Compound	Symmetry	Method	E$_f$ [eV per atom]
PdAu	Pm-3m	DFT (r2SCAN)	-0.09